Simulation summary

## YRh2GaSi in P4/nmm
DFT (PBEsol) results
near-Fermi-level density of states (DOS, window half-width ≈ 0.2 eV): 0.613 states/eV per atom
VRH shear modulus G: 45.37 GPa
VRH-averaged elastic modulus E: 124.2 GPa
elastic stiffness constant C11: 198.3 GPa
elastic stiffness constant C12: 138.6 GPa
elastic stiffness constant C13: 135.8 GPa

## RhCu2In in I-4m2, (100) surface, 7.8 Å film
GAM results
remark: doubtful
near-Fermi-level density of states (DOS, window half-width ≈ 0.2 eV): 0.532 states/eV per atom

## Sn₂AuNi₂ (112̄0) in #156, t_film = 8.5 Å
DFT (PBEsol) results
near-Fermi-level density of states (DOS, window half-width ≈ 0.2 eV): 0.595 states/eV per atom

## Al₅Ag in #164
r2SCAN meta-GGA results
near-Fermi-level density of states (DOS, window half-width ≈ 0.2 eV): 0.360 states/eV per atom

## Ag₄Pd₅Pt in #123
HSE12s results
remark: doubtful
near-Fermi-level density of states (DOS, window half-width ≈ 0.2 eV): 0.523 states/eV per atom

## beta-Mn-type Ag₂Pd₃S (001), t_film = 7.2 Å
TASK results
near-Fermi-level density of states (DOS, window half-width ≈ 0.2 eV): 0.466 states/eV per atom

## BiSnInMg (110) in #99, t_film = 14.6 Å
MGGAC results
remark: doubtful
near-Fermi-level density of states (DOS, window half-width ≈ 0.2 eV): 0.427 states/eV per atom

## Zr₄Mg₃ (0001) in #176, t_film = 5.0 Å
mBEEF results
near-Fermi-level density of states (DOS, window half-width ≈ 0.2 eV): 1.152 states/eV per atom

## ScY₂Mg in #123
r²SCAN+rVV10 results
near-Fermi-level density of states (DOS, window half-width ≈ 0.2 eV): 1.489 states/eV per atom
avg. Fermi velocity v_F: 1.642 10⁵ m/s

## NbTiC in #160
optPBE-vdW results
near-Fermi-level density of states (DOS, window half-width ≈ 0.2 eV): 0.767 states/eV per atom
avg. Fermi velocity v_F: 3.179 10⁵ m/s

## ZrTiN in C2/m, (010) surface, 9.5 Å film
WC results
near-Fermi-level density of states (DOS, window half-width ≈ 0.2 eV): 0.907 states/eV per atom

## Pt₂B (010) in #58, t_film = 8.4 Å
HSE06 hybrid DFT results
remark: doubtful
near-Fermi-level density of states (DOS, window half-width ≈ 0.2 eV): 0.201 states/eV per atom

## PdAu4Ag4 in I4/mmm, (100) surface, 8.6 Å film
AM05 results
remark: doubtful
near-Fermi-level density of states (DOS, window half-width ≈ 0.2 eV): 0.355 states/eV per atom

## orthorhombic CrB (100), t_film = 4.3 Å
HSE06 hybrid DFT results
near-Fermi-level density of states (DOS, window half-width ≈ 0.2 eV): 0.465 states/eV per atom

## fluorite-type PtSn2 in Fm-3m, (110) surface, 11.4 Å film
DFT (PBEsol) results
near-Fermi-level density of states (DOS, window half-width ≈ 0.2 eV): 0.443 states/eV per atom

## RuPt2Al4 in R-3m, (10-11) surface, 10.8 Å film
r2SCAN meta-GGA results
near-Fermi-level density of states (DOS, window half-width ≈ 0.2 eV): 0.373 states/eV per atom

## RhRuCaC₂ (100) in #119, t_film = 3.7 Å
SOGGA results
near-Fermi-level density of states (DOS, window half-width ≈ 0.2 eV): 0.334 states/eV per atom

## Sn₄Cu₂Ni in #166
DFT (PBEsol) results
near-Fermi-level density of states (DOS, window half-width ≈ 0.2 eV): 0.391 states/eV per atom
VRH shear modulus G: 35.41 GPa
VRH-averaged elastic modulus E: 94.08 GPa
elastic stiffness constant C11: 135.3 GPa
elastic stiffness constant C12: 78.88 GPa
elastic stiffness constant C13: 63.75 GPa

## PdIn in P213, (001) surface, 7.8 Å film
r2SCAN meta-GGA results
remark: doubtful
near-Fermi-level density of states (DOS, window half-width ≈ 0.2 eV): 0.295 states/eV per atom

## FeLuNO in #123
r2SCAN meta-GGA results
near-Fermi-level density of states (DOS, window half-width ≈ 0.2 eV): 0.437 states/eV per atom
avg. Fermi velocity v_F: 2.010 10⁵ m/s
spin polarization around the Fermi energy: -99.45 %
maximum atom-resolved spin moment: 3.588 μ_B

## Ni₃Sr₂ (100) in #71, t_film = 6.3 Å
MGGAC results
near-Fermi-level density of states (DOS, window half-width ≈ 0.2 eV): 0.868 states/eV per atom

## Nb₂Se in #129, sheet, 3 ML
r²SCAN-L results
near-Fermi-level density of states (DOS, window half-width ≈ 0.2 eV): 0.617 states/eV per atom

## Cu₃YSr₂O₆, (101) film, approximately 11 Å thick, indexed in the ordered unit cell, with Zn on the outermost Cu sites
r2SCAN meta-GGA results
near-Fermi-level density of states (DOS, window half-width ≈ 0.2 eV): 0.118 states/eV per atom

## Ag4SnSe5 in I4/m, (001) surface, 5.5 Å film
BEEF-vdW results
near-Fermi-level density of states (DOS, window half-width ≈ 0.2 eV): 0.556 states/eV per atom